Formula; System; Method; Remark; Result
gaseous HfMe(OMe); name: methoxo(methyl)hafnium; binary-encounter-Bethe (BEB) theory on G0W0 levels//ωB97X-D3(BJ); not checked against measurements; "total electron-impact ionization cross section at 8 eV 0.831 Å²; total electron-impact ionization cross section at 10 eV 1.81 Å²; total electron-impact ionization cross section at 12 eV 2.93 Å²; total electron-impact ionization cross section at 15 eV 4.73 Å²; total electron-impact ionization cross section at 20 eV 7.72 Å²; total electron-impact ionization cross section at 30 eV 11.5 Å²"
gaseous HfBr; name: hafnium monobromide; binary-encounter-Bethe (BEB) theory on Hartree-Fock orbitals with an ωB97M-V threshold; "not checked against measurements; its ionization threshold is unsure"; "total electron-impact ionization cross section at 8 eV 0.418 Å²; total electron-impact ionization cross section at 10 eV 1.59 Å²; total electron-impact ionization cross section at 12 eV 2.66 Å²; total electron-impact ionization cross section at 15 eV 4.66 Å²"